DFT results

| crystal | case | method | theoretical E$_g$ [eV] |
|---|---|---|---|
| B11 TiAu | (001)-plane biaxial strain: +1% | hybrid DFT (HSE06) | 0.0 |